DFT results

PbLa2I2 (space group R-3m, rhombohedral)
functional: rVV10
bulk modulus B: 24 GPa

Cu3Ag7 (110) surface (space group P4/mmm, tetragonal), 8.1-Å-thick slab
functional: DFT (r2SCAN)
electronic DOS in a window of about ±0.2 eV centered on the Fermi energy: 0.317 states/eV per atom

CaNi4Sb2 (space group P42/mnm), (100) surface, 11.3 Å film
functional: optB88-vdW
remark: doubtful: it includes the strain energy of another functional's geometry
E_surf: 1.19 J/m2

PbSn2S2Se (space group Cmc21)
functional: hybrid DFT (HSE06)
calculated Eg: 1.22 eV

CsRb7As2I2 (space group Pm)
functional: hybrid DFT (HSE06)
remark: doubtful: it includes the strain energy of another functional's geometry
enthalpy of mixing ΔH_mix from the R-3m end members Cs4AsI and Rb4AsI: 6.159 meV/atom

TiAl3 (titanium trialuminide) (space group I4/mmm, tetragonal), Al-site Hg (Hg_Al) (site 1 of 5), 4.17% Hg substitution
functional: DFT (r2SCAN)
electronic DOS in a window of about ±0.4 eV centered on the Fermi energy: 0.392 states/eV per atom

Ta3Ba4LiO12 (space group Im-3m, cubic), neutral Ba-site vacancy (V_Ba), supercell of 40 atoms
functional: r2SCAN+D3(BJ)-ATM
total spin moment per cell: 2 Bohr magnetons
maximum spin magnetic moment on a single atom: 0.175 Bohr magnetons

Li3PTe2Se2 (space group Pc, monoclinic)
functional: DFT (PBEsol)
calculated Eg: 1.06 eV